DFT-r2SCAN predicts that cubic La<sub>3</sub>Cu<sub>3</sub>Bi<sub>4</sub> [I-43d] has a shear modulus G of 44 GPa and an elastic modulus of 109 GPa.
DFT-r2SCAN predicts that rhombohedral LaI<sub>3</sub> [R-3c] has a shear modulus G of 7 GPa and an elastic modulus of 18 GPa.
DFT-r2SCAN gives hexagonal W<sub>3</sub>B<sub>2</sub>C<sub>2</sub> [P6<sub>3</sub>/mmc] a shear modulus G of 291 GPa and an elastic modulus of 693 GPa.
r²SCAN+rVV10 gives rhombohedral BaNbO<sub>3</sub> [R-3m] a shear modulus G of 53 GPa and an elastic modulus of 137 GPa.
DFT-r2SCAN gives tetragonal PaSn<sub>4</sub> [I4/m] a shear modulus G of 30 GPa and an elastic modulus of 78 GPa.
r²SCAN+D4 predicts that orthorhombic Y<sub>3</sub>N<sub>2</sub>F<sub>2</sub> [Cmcm] has a shear modulus G of 53 GPa and an elastic modulus of 135 GPa.
DFT-r2SCAN gives monoclinic Sr<sub>3</sub>PbHf<sub>4</sub>Ge<sub>4</sub>O<sub>20</sub> [P2] a shear modulus G of 46 GPa and an elastic modulus of 121 GPa.
r²SCAN+rVV10 predicts that tetragonal K<sub>2</sub>Cd<sub>6</sub>Te<sub>7</sub> [P4<sub>2</sub>nm] has a shear modulus G of 6 GPa and an elastic modulus of 18 GPa.
r²SCAN+rVV10 gives MgVS2 [R-3m] a shear modulus G of 60 GPa and an elastic modulus of 147 GPa.
r²SCAN+rVV10 predicts that rhombohedral Cu<sub>2</sub>Bi<sub>4</sub>Te [R-3m] has a shear modulus G of 17 GPa and an elastic modulus of 44 GPa.
r²SCAN+rVV10 predicts that cubic Ba<sub>4</sub>P<sub>6</sub>N<sub>12</sub>S [I-43m] has a shear modulus G of 78 GPa and an elastic modulus of 201 GPa.
r²SCAN+rVV10 predicts that trigonal Tl<sub>2</sub>Pd<sub>3</sub>PtTe<sub>6</sub> [P-3m1] has a shear modulus G of 19 GPa and an elastic modulus of 49 GPa.
DFT-r2SCAN predicts that cubic KTaO<sub>3</sub> [Pm-3m] has a shear modulus G of 136 GPa and an elastic modulus of 336 GPa. Experiment gives it a shear modulus of 124 GPa and a Young's modulus of 316 GPa.
DFT-r2SCAN predicts that monoclinic HfZrC [C2/m] has a shear modulus G of 62 GPa and an elastic modulus of 162 GPa.
DFT-r2SCAN predicts that nickeline (NiAs) [P63/mmc] has a shear modulus G of 58 GPa and an elastic modulus of 154 GPa.
DFT-r2SCAN predicts that triclinic SrGeO<sub>3</sub> [P-1] has a shear modulus G of 27 GPa and an elastic modulus of 71 GPa.